Computed values

1. interface of K0.5Ag0.5NbO3 with BiLuO3, strained to PrScO3 (001): a dielectric-dependent hybrid with spin–orbit coupling valence band step from BiLuO3 to K0.5Ag0.5NbO3 -0.801 eV, calculated band gap Eg of K0.5Ag0.5NbO3 2.70 eV, calculated band gap Eg of BiLuO3 3.55 eV
2. interface of ZnTe with GaSb, strained to ZnTe (110): HSE06 with spin–orbit coupling valence band step from GaSb to ZnTe -0.807 eV, calculated band gap Eg of ZnTe 1.99 eV, calculated band gap Eg of GaSb 0.618 eV; vs experiment: the interface of GaSb with ZnTe: valence band offset 0.34 eV (GaSb's edge is the higher, (110) face, crystalline ZnTe on GaSb(110), photoemission)
3. interface of In0.3125Ga0.6875As0.3125Sb0.6875 with GaSb, strained to GaSb (001): HSE06 with spin–orbit coupling valence band step from GaSb to In0.3125Ga0.6875As0.3125Sb0.6875 -0.100 eV, calculated band gap Eg of GaSb 0.589 eV
4. GaSb/In0.75Al0.0625Ga0.1875P0.4375Sb0.5625 on GaSb(001): HSE06 with spin–orbit coupling valence band step from In0.75Al0.0625Ga0.1875P0.4375Sb0.5625 to GaSb 0.250 eV, calculated band gap Eg of GaSb 0.589 eV
5. interface of In0.625Ga0.375P0.625Sb0.375 with Cd0.8125Mg0.1875S0.875Te0.125, strained to AlAs0.5625Sb0.4375 (110): HSE06 with spin–orbit coupling valence band step from Cd0.8125Mg0.1875S0.875Te0.125 to In0.625Ga0.375P0.625Sb0.375 1.27 eV, calculated band gap Eg of In0.625Ga0.375P0.625Sb0.375 0.895 eV, calculated band gap Eg of Cd0.8125Mg0.1875S0.875Te0.125 1.94 eV
6. interface of SrHfO3 with SrHf0.5Sn0.5O3, strained to LaScO3 (001): a dielectric-dependent hybrid with spin–orbit coupling valence band step from SrHf0.5Sn0.5O3 to SrHfO3 0.204 eV, calculated band gap Eg of SrHfO3 6.40 eV, calculated band gap Eg of SrHf0.5Sn0.5O3 6.80 eV
7. β-Al0.75In0.25GaO3/β-Al0.5Ga1.5O3 on β-Al0.75In0.25GaO3(010): a dielectric-dependent hybrid with spin–orbit coupling (remark: this method failed a lab check: barrier for holes) valence band step from β-Al0.5Ga1.5O3 to β-Al0.75In0.25GaO3 -0.0480 eV
8. interface of In0.0625Al0.8125Ga0.125N with AlGaN (Al fraction 0.0625), strained to GaN (0001): HSE06 with spin–orbit coupling (remark: this method failed a lab check: barrier for holes) valence band step from Al0.0625Ga0.9375N to In0.0625Al0.8125Ga0.125N -0.408 eV
9. interface of La0.5Bi0.5Al0.75Sc0.25O3 with LaAl0.75Sc0.25O3, strained to La0.5Bi0.5Al0.75Sc0.25O3 (001): a dielectric-dependent hybrid with spin–orbit coupling valence band step from LaAl0.75Sc0.25O3 to La0.5Bi0.5Al0.75Sc0.25O3 0.392 eV, calculated band gap Eg of La0.5Bi0.5Al0.75Sc0.25O3 3.94 eV, calculated band gap Eg of LaAl0.75Sc0.25O3 5.89 eV
10. interface of PbHf0.5Sn0.5O3 with LaGa0.5In0.5O3, strained to LaGa0.5In0.5O3 (001): a dielectric-dependent hybrid with spin–orbit coupling valence band step from LaGa0.5In0.5O3 to PbHf0.5Sn0.5O3 0.641 eV, calculated band gap Eg of PbHf0.5Sn0.5O3 3.20 eV, calculated band gap Eg of LaGa0.5In0.5O3 5.32 eV
11. interface of In0.4375Ga0.5625P0.5625Sb0.4375 with CdMgS (Cd fraction 0.8125), strained to InP (110): HSE06 with spin–orbit coupling valence band step from Cd0.8125Mg0.1875S to In0.4375Ga0.5625P0.5625Sb0.4375 1.76 eV, calculated band gap Eg of In0.4375Ga0.5625P0.5625Sb0.4375 0.925 eV, calculated band gap Eg of Cd0.8125Mg0.1875S 2.40 eV
12. interface of AlN with AlGaN (Al fraction 0.4375), strained to AlN (0001): HSE06 with spin–orbit coupling (remark: this method failed a lab check: barrier for holes) valence band step from Al0.4375Ga0.5625N to AlN -0.477 eV
13. interface of β-(In0.125Ga0.875)2O3 with β-Al0.75In0.5Ga0.75O3, strained to β-Ga2O3 (010): a dielectric-dependent hybrid with spin–orbit coupling (remark: this method failed a lab check: barrier for holes) valence band step from β-Al0.75In0.5Ga0.75O3 to β-(In0.125Ga0.875)2O3 -0.0766 eV
14. In0.125Al0.8125Ga0.0625N/GaN on GaN(10−10): HSE06 with spin–orbit coupling (remark: this method failed a lab check: barrier for holes) valence band step from GaN to In0.125Al0.8125Ga0.0625N -0.403 eV
15. interface of β-(Al0.75In0.25)2O3 with β-Ga2O3, strained to β-Ga2O3 (010): a dielectric-dependent hybrid with spin–orbit coupling (remark: this method failed a lab check: barrier for holes) valence band step from β-Ga2O3 to β-(Al0.75In0.25)2O3 -0.225 eV
16. β-AlGaO3/β-Al0.75Ga1.25O3 on β-Ga2O3(001): a dielectric-dependent hybrid with spin–orbit coupling (remark: this method failed a lab check: barrier for holes) valence band step from β-Al0.75Ga1.25O3 to β-AlGaO3 -0.0694 eV
17. LaScO3/Ba0.5Sr0.5TiO3 on Ba0.5Sr0.5TiO3(001): a dielectric-dependent hybrid with spin–orbit coupling valence band step from Ba0.5Sr0.5TiO3 to LaScO3 -0.218 eV, calculated band gap Eg of LaScO3 6.21 eV, calculated band gap Eg of Ba0.5Sr0.5TiO3 3.29 eV
18. β-Al1.25Ga0.75O3/β-Ga2O3 on β-Al1.25Ga0.75O3(010): a dielectric-dependent hybrid with spin–orbit coupling (remark: this method failed a lab check: barrier for holes) valence band step from β-Ga2O3 to β-Al1.25Ga0.75O3 -0.0649 eV
19. interface of BaZr0.75Ti0.25O3 with KTaO3, strained to PbSnO3 (001): a dielectric-dependent hybrid with spin–orbit coupling valence band step from KTaO3 to BaZr0.75Ti0.25O3 -0.413 eV, calculated band gap Eg of BaZr0.75Ti0.25O3 4.38 eV, calculated band gap Eg of KTaO3 3.60 eV
20. interface of AlSb with Zn0.5Cd0.1875Mg0.3125Te, strained to AlSb (110): HSE06 with spin–orbit coupling valence band step from Zn0.5Cd0.1875Mg0.3125Te to AlSb 0.576 eV, calculated band gap Eg of AlSb 1.54 eV, calculated band gap Eg of Zn0.5Cd0.1875Mg0.3125Te 2.06 eV
21. interface of GaN with In0.1875Al0.625Ga0.1875N, strained to GaN (10−10): HSE06 with spin–orbit coupling (remark: this method failed a lab check: barrier for holes) valence band step from In0.1875Al0.625Ga0.1875N to GaN 0.281 eV
22. Y0.5Bi0.5ScO3/AgTa0.25Nb0.75O3 on SrTiO3(001): a dielectric-dependent hybrid with spin–orbit coupling valence band step from AgTa0.25Nb0.75O3 to Y0.5Bi0.5ScO3 0.213 eV, calculated band gap Eg of Y0.5Bi0.5ScO3 4.16 eV, calculated band gap Eg of AgTa0.25Nb0.75O3 2.38 eV
23. interface of GaAsSb (Sb fraction 0.0625) with Ge, strained to GaAs (110): HSE06 with spin–orbit coupling valence band step from Ge to GaAs0.9375Sb0.0625 -0.463 eV, calculated band gap Eg of GaAs0.9375Sb0.0625 1.15 eV, calculated band gap Eg of Ge 0.711 eV
24. interface of ZnO with MgZnO (Mg fraction 0.25), strained to Cd0.0625Zn0.9375O (10−10): HSE06 with spin–orbit coupling (remark: this method failed a lab check: barrier for holes) valence band step from Mg0.25Zn0.75O to ZnO 0.215 eV
25. interface of β-(Al0.375Ga0.625)2O3 with β-Ga2O3, strained to β-(Al0.375Ga0.625)2O3 (010): a dielectric-dependent hybrid with spin–orbit coupling (remark: this method failed a lab check: barrier for holes) valence band step from β-Ga2O3 to β-(Al0.375Ga0.625)2O3 0.0316 eV
26. Hg0.25Cd0.6875Mg0.0625Te/InSb on In0.75Ga0.25Sb(110): HSE06 with spin–orbit coupling valence band step from InSb to Hg0.25Cd0.6875Mg0.0625Te -0.593 eV, calculated band gap Eg of Hg0.25Cd0.6875Mg0.0625Te 0.880 eV
27. interface of GaN with InAlN (In fraction 0.1875), strained to AlN (0001): HSE06 with spin–orbit coupling (remark: this method failed a lab check: barrier for holes) valence band step from In0.1875Al0.8125N to GaN 0.0863 eV
28. interface of β-(Al0.125Ga0.875)2O3 with β-(In0.125Ga0.875)2O3, strained to β-Al0.75In0.5Ga0.75O3 (010): a dielectric-dependent hybrid with spin–orbit coupling (remark: this method failed a lab check: barrier for holes) valence band step from β-(In0.125Ga0.875)2O3 to β-(Al0.125Ga0.875)2O3 0.0922 eV
29. interface of β-Al0.75In0.5Ga0.75O3 with β-Al1.5In0.25Ga0.25O3, strained to β-Ga2O3 (001): a dielectric-dependent hybrid with spin–orbit coupling (remark: this method failed a lab check: barrier for holes) valence band step from β-Al1.5In0.25Ga0.25O3 to β-Al0.75In0.5Ga0.75O3 0.407 eV
30. LaSc0.5Y0.5O3/Ba0.5Sr0.5Hf0.25Ti0.75O3 on YLuO3(001): a dielectric-dependent hybrid with spin–orbit coupling valence band step from Ba0.5Sr0.5Hf0.25Ti0.75O3 to LaSc0.5Y0.5O3 -0.263 eV, calculated band gap Eg of LaSc0.5Y0.5O3 6.64 eV, calculated band gap Eg of Ba0.5Sr0.5Hf0.25Ti0.75O3 3.41 eV
31. interface of In0.1875Al0.1875Ga0.625As with CdS, strained to In0.1875Al0.1875Ga0.625As (110): HSE06 with spin–orbit coupling valence band step from CdS to In0.1875Al0.1875Ga0.625As 1.24 eV, calculated band gap Eg of In0.1875Al0.1875Ga0.625As 1.27 eV, calculated band gap Eg of CdS 2.07 eV
32. interface of SrZr0.5Sn0.5O3 with SrSnO3, strained to KTaO3 (001): a dielectric-dependent hybrid with spin–orbit coupling valence band step from SrSnO3 to SrZr0.5Sn0.5O3 0.0264 eV, calculated band gap Eg of SrZr0.5Sn0.5O3 6.81 eV, calculated band gap Eg of SrSnO3 4.53 eV